{"compound": "tetragonal K2CdIn7", "space_group": "P-4m2", "method": "linear response in r²SCAN", "electron-phonon coupling constant λ": 0.49}
{"compound": "L12 ZrAl3", "space_group": "Pm-3m", "system": "spin-orbit: if heavy", "method": "linear response in r²SCAN", "electron-phonon coupling constant λ": 0.40}
{"compound": "monoclinic Sc5O7", "space_group": "C2/m", "system": "spin-orbit: if heavy", "method": "linear response in r²SCAN", "electron-phonon coupling constant λ": 0.29}
{"compound": "orthorhombic Ti3Co3Al", "space_group": "Cmcm", "method": "linear response in r²SCAN", "electron-phonon coupling constant λ": 0.42}